Simulation summary

Ba₂O₁₁Ra₃Zr₃ in P4/mmm by DFT (r2SCAN) -> signed distance to the hull of all other phases (positive above) 4 meV per atom
Cl₅H₃NSb in P1 by optB86b-vdW -> signed distance to the hull of all other phases (positive above) 138 meV per atom
FeGaRu₂ in Fm3̄m by DFT (r2SCAN) -> signed distance to the hull of all other phases (positive above) -39 meV per atom, electronic density of states at the Fermi level N(EF) 0.65 per eV per atom
B₂Li₂S₅ in Fmm2 by DFT (r2SCAN) -> signed distance to the hull of all other phases (positive above) 13 meV per atom
Sr2CrRuO6 in Cmc21 by DFT (r2SCAN) -> signed distance to the hull of all other phases (positive above) 25 meV per atom
RbCaBi in P4/nmm by r2SCAN+rVV10 -> signed distance to the hull of all other phases (positive above) -84 meV per atom
K2MgHfSe4 in P2/m by r2SCAN+rVV10 -> signed distance to the hull of all other phases (positive above) 10 meV per atom
Li₆Mn₂O₅ in C2 by DFT (r2SCAN) -> signed distance to the hull of all other phases (positive above) 29 meV per atom
Ca₂HP in R3̄m by r2SCAN+rVV10 -> signed distance to the hull of all other phases (positive above) 162 meV per atom
BaCa₆Cu in Cmcm by DFT (PBE) -> signed distance to the hull of all other phases (positive above) 28 meV per atom
Mn5Fe2S8 in C2 by r2SCAN+rVV10 -> signed distance to the hull of all other phases (positive above) 36 meV per atom
AgCl₃Co₂Se in P222₁ by DFT (r2SCAN) -> signed distance to the hull of all other phases (positive above) 62 meV per atom
Ni₂Sb₃V in Cmcm by r2SCAN+rVV10 -> signed distance to the hull of all other phases (positive above) 35 meV per atom
AgHgO₈Se₂ in P1̄ by DFT (r2SCAN) -> signed distance to the hull of all other phases (positive above) 19 meV per atom
Hf₈Pd₁₁ in C2/m by DFT (r2SCAN) -> signed distance to the hull of all other phases (positive above) 77 meV per atom, electronic density of states at the Fermi level N(EF) 0.46 per eV per atom
Br₆LiMnRu in P312 by r2SCAN+U+rVV10 -> signed distance to the hull of all other phases (positive above) 9 meV per atom
Sc₂Se₄Zn spinel by r2SCAN+rVV10 -> signed distance to the hull of all other phases (positive above) 14 meV per atom
BaMnO₆Si₂ in Pmn2₁ by r2SCAN+U -> signed distance to the hull of all other phases (positive above) 68 meV per atom
AcCl₃I in P2₁ by r2SCAN+rVV10 -> signed distance to the hull of all other phases (positive above) 41 meV per atom
IrMnO₆Sr in P312 by r2SCAN+U -> signed distance to the hull of all other phases (positive above) -39 meV per atom
Mn₂O₅S in I4₁/amd by r2SCAN+U -> signed distance to the hull of all other phases (positive above) 57 meV per atom
OOs₃Zr₅ in P6₃/mcm by DFT (r2SCAN) -> signed distance to the hull of all other phases (positive above) 127 meV per atom, electronic density of states at the Fermi level N(EF) 0.90 per eV per atom
Ra2OSe in Pmmn by DFT (r2SCAN) -> signed distance to the hull of all other phases (positive above) 19 meV per atom
CeF₂O in Pnma by DFT (r2SCAN) -> signed distance to the hull of all other phases (positive above) 36 meV per atom
Pb₂PdTl₅ in I4/m by DFT (r2SCAN) -> signed distance to the hull of all other phases (positive above) 28 meV per atom, electronic density of states at the Fermi level N(EF) 0.49 per eV per atom
AsPtU in P6₃/mmc by DFT (r2SCAN) -> signed distance to the hull of all other phases (positive above) -12 meV per atom, electronic density of states at the Fermi level N(EF) 0.86 per eV per atom
Na4MoFe2As4 in P-42m by r2SCAN+rVV10 -> signed distance to the hull of all other phases (positive above) 13 meV per atom
AsCuO₅Rh in C2/c by DFT (r2SCAN) -> signed distance to the hull of all other phases (positive above) 35 meV per atom
Ba₃FeO₇Os in I4mm by r2SCAN+U -> signed distance to the hull of all other phases (positive above) 19 meV per atom
BiLuSe₃ in Pnma by r2SCAN+rVV10 -> signed distance to the hull of all other phases (positive above) 91 meV per atom
Cl₂F₂Tc in I4̄2m by DFT (r2SCAN) -> signed distance to the hull of all other phases (positive above) 28 meV per atom
YZnPSe in P63mc by r2SCAN+rVV10 -> signed distance to the hull of all other phases (positive above) 31 meV per atom